Calculated properties

| crystal | space group | system | method | density of states within about 0.2 eV of the Fermi level [states/eV per atom] |
|---|---|---|---|---|
| Au<sub>2</sub>Ag<sub>8</sub>Zn | - | (001) film, slab thickness of about 12 Å, indexed in the ordered cell, Ag atoms nearest the surface replaced with Cd | HSEsol | 0.247 |
| TiNb2Ru6Al3 | Immm | (001) surface, 12.9 Å film | HSE12s | 0.260 |
| Ce<sub>2</sub>Ru<sub>2</sub>Al | - | (010) film, with a thickness of about 10 Å | GGA-PBEsol | 2.729 |
| RhNi3Al4 | P4/mmm | (110) surface, 6.1 Å film | r²SCAN | 0.523 |